* beta-silicon nitride (P6₃/m), (0001) face, 5.9 Å thick film: SCAN (remark: doubtful: it includes the strain energy of another functional's geometry) surface energy 2.90 J/m² [observed: Si3N4 (phase not stated): mean surface energy 1.8 J/m² (clean powder surface)]
* ordered In₀.₅Ga₀.₅P₀.₅As₀.₅ (R3m), (112̄0) face, 6.2 Å thick film: DFT-LDA ionization potential 5.24 eV
* cobalt, slab cut parallel to the (0001) plane, approximately 10 Å thick, with Al on the outermost Co sites: DFT (PBE) mean distance to the nearest neighbour 2.478 Å, height between the outermost atoms 8.249 Å, distance from a replaced site to the nearest atom of the rest of the film 2.556 Å
* YMnSi (P4/nmm), (100) face, 5.8 Å thick film: DFT (PBEsol) work function 3.37 eV